DFT results

Formula & Space group & Theory & Result \\
\hline
V3Ir4Al8 & Pm-3m & r2SCAN & C11 256 GPa; C12 139 GPa; C44 134 GPa \\
Sc3Zr2Al & Cmmm & r2SCAN & C44 53.9 GPa; C55 62.6 GPa; C66 67.4 GPa \\
Hf2Ti3Bi2 & C2/m & r2SCAN & C11 147 GPa; C12 78.0 GPa; C13 60.6 GPa; C22 129 GPa; C23 84.7 GPa; C33 151 GPa \\
SrPdAl₂ & Cmcm & r2SCAN & C11 135 GPa; C12 27.4 GPa; C13 51.3 GPa; C22 73.2 GPa; C23 31.0 GPa; C33 112 GPa \\
saltonseaite (K₃NaMnCl₆) & - & r2SCAN+U+rVV10 & C11 41.1 GPa; C12 15.2 GPa; C13 12.6 GPa; C33 48.0 GPa; C44 13.4 GPa; C14 0.1 GPa \\
SrMgPt & Pnma & r2SCAN & C11 98.7 GPa; C12 41.4 GPa; C13 34.9 GPa; C22 88.8 GPa; C23 49.2 GPa; C33 74.1 GPa \\
ZrV₄S₈ & P6₃/mmc & r2SCAN & C11 144 GPa; C12 15.7 GPa; C13 37.2 GPa; C33 143 GPa; C44 47.3 GPa \\
Sr₃Tc₂O₇ & I4/mmm & r2SCAN & C11 308 GPa; C12 80.7 GPa; C13 87.6 GPa; C33 282 GPa; C44 70.2 GPa; C66 68.1 GPa \\